Computed values

Within HSE06, Bi2BeKCs3 (space group R3m) is found to have a calculated E_gap of 1.14 eV.
Within rSCAN, HfLi2N2 (space group P-3m1) is found to have a calculated E_gap of 2.30 eV.